Calculated properties

1. diamond (C), strained +2.25% in shear between [001] and [110]: AIREBO (force field) strain energy E_s 6.694 meV/atom, shearing stress (τ) 16.91 GPa